[r²SCAN] InGaZnO₄ (amorphous, low density, 5.53 g/cm³), O atom (bonded to 2 In and 2 Ga; 3.26 Å from the defect) at interstitial H (charge +1; as a hydroxyl; nearest metals Zn at 2.4 Å, Zn at 2.4 Å, Zn at 2.4 Å, Ga at 2.4 Å and In at 2.7 Å) (remark: such values missed their lab check; a learned potential made the glass): ¹⁷O quadrupolar coupling constant C_Q = 3.26 MHz, EFG asymmetry parameter η = 0.24